{"formula": "TiIrRhCd", "sg": "F-43m", "xc": "DFT-PBEsol", "energy of formation [eV/atom]": -0.47}
{"formula": "Nb2VAu2", "sg": "I4/mmm", "xc": "DFT (LDA)", "energy of formation [eV/atom]": -0.14}
{"formula": "Ba2SrAl2O6", "sg": "C2/m", "xc": "DFT-PBEsol", "energy of formation [eV/atom]": -2.75}
{"formula": "TiVC", "sg": "Cmmm", "xc": "DFT-PBEsol", "energy of formation [eV/atom]": -0.63}
{"formula": "La2RhTe", "sg": "R-3m", "xc": "DFT-r2SCAN", "energy of formation [eV/atom]": -1.29}
{"formula": "cubic hafnium(IV) nitride", "sg": "I-43d", "xc": "r²SCAN+D3(BJ)", "energy of formation [eV/atom]": -1.86}
{"formula": "Zn2Pt5Cu", "sg": "I4/mmm", "xc": "rVV10", "energy of formation [eV/atom]": -0.32}
{"formula": "LaMoN3", "sg": "Pmc21", "xc": "DFT-HSE06", "energy of formation [eV/atom]": -0.90}
{"formula": "InSb3SeTe5", "sg": "Pm", "xc": "vdW-DF3-opt2", "energy of formation [eV/atom]": -0.18}
{"formula": "Pb2Sb2STe4", "sg": "R3m", "xc": "DFT (LDA)", "remark": "doubtful: it includes the strain energy of another functional's geometry", "energy of formation [eV/atom]": -0.20}
{"formula": "ScAgS2", "sg": "P3m1", "xc": "SOGGA", "remark": "doubtful: it includes the strain energy of another functional's geometry", "energy of formation [eV/atom]": -1.20}
{"formula": "SrSnTe2", "sg": "Cm", "xc": "DFT-r2SCAN", "energy of formation [eV/atom]": -1.14}
{"formula": "Hf2NS", "sg": "P63/mmc", "xc": "DFT-PBEsol", "energy of formation [eV/atom]": -1.66}
{"formula": "ordered ScTiSi0.5Ge0.5", "sg": "Imma", "xc": "DFT-r2SCAN", "energy of formation [eV/atom]": -0.78}
{"formula": "InMnVH6", "sg": "P312", "xc": "DFT-HSE06", "remark": "doubtful: it includes the strain energy of another functional's geometry", "energy of formation [eV/atom]": 0.16}
{"formula": "K4Pb2BiSb3", "sg": "Cm", "xc": "DFT-r2SCAN", "energy of formation [eV/atom]": -0.35}